DFT results

At the GGA-PBEsol level, ordered Li$_{2}$BaAs$_{1.5}$P$_{0.5}$ (No. 38) shows a mean bond length at the P site for 5-fold coordination of 2.561 Å.